{"compound": "MgSc5Ni6", "space_group": "Immm", "method": "r2SCAN+rVV10", "remark": "doubtful: it includes the strain energy of another functional's geometry", "formation energy from the elements [eV/atom]": -0.42}
{"compound": "Au4 Sc1 Sr2 Y1 Zn4", "space_group": "C2/m", "method": "SOGGA11", "formation energy from the elements [eV/atom]": -0.63}
{"compound": "Ba2 S6 Sn1 Te1", "space_group": "Pmn2_1", "method": "mBEEF", "remark": "doubtful: it includes the strain energy of another functional's geometry", "formation energy from the elements [eV/atom]": -1.07}
{"compound": "MgHgZn2SeS3", "space_group": "Cm", "method": "r2SCAN", "formation energy from the elements [eV/atom]": -0.92}
{"compound": "C1 N2 Nb1 Ti2", "space_group": "I4mm", "method": "BLYP", "remark": "doubtful: it includes the strain energy of another functional's geometry", "formation energy from the elements [eV/atom]": -1.40}
{"compound": "Sb2 Te5", "space_group": "C2/m", "method": "LDA", "formation energy from the elements [eV/atom]": 0.05}
{"compound": "As2 Ti6 Zn1", "space_group": "P-62m", "method": "MACE-MPA-0 (machine-learned potential)", "formation energy from the elements [eV/atom]": -0.57}
{"compound": "Br2 Cl3 In1 K4", "space_group": "C2/m", "method": "HSE06", "formation energy from the elements [eV/atom]": -1.76}
{"compound": "Fe2 La1 N1 P1", "space_group": "Cmcm", "method": "r2SCAN", "formation energy from the elements [eV/atom]": -0.69}
{"compound": "Ca2AuGe2", "space_group": "C2/m", "method": "vdW-DF3-opt1", "remark": "doubtful: it includes the strain energy of another functional's geometry", "formation energy from the elements [eV/atom]": -0.76}
{"compound": "Sr2MgH6", "space_group": "P-3m1", "method": "WC", "remark": "doubtful: it includes the strain energy of another functional's geometry", "formation energy from the elements [eV/atom]": -0.59}
{"compound": "La5 Ru1 Sn2", "space_group": "Pbam", "method": "vdW-DF3-opt2", "remark": "doubtful: it includes the strain energy of another functional's geometry", "formation energy from the elements [eV/atom]": -0.61}
{"compound": "Ga1 Mn1 Ni6", "space_group": "P-6m2", "method": "rev-vdW-DF2", "remark": "doubtful: it includes the strain energy of another functional's geometry", "formation energy from the elements [eV/atom]": -0.16}
{"compound": "As5 Ga4 In3 P2", "space_group": "Cm", "method": "LDA", "remark": "doubtful: it includes the strain energy of another functional's geometry", "formation energy from the elements [eV/atom]": -0.26}
{"compound": "ordered NbMo0.5W0.5PtAl5", "space_group": "Fmm2", "method": "PET-OMat-S (machine-learned potential)", "formation energy from the elements [eV/atom]": -0.44}
{"compound": "Sr2Ir2CuSi3", "space_group": "Amm2", "method": "BEEF-vdW", "remark": "doubtful: it includes the strain energy of another functional's geometry", "formation energy from the elements [eV/atom]": -0.64}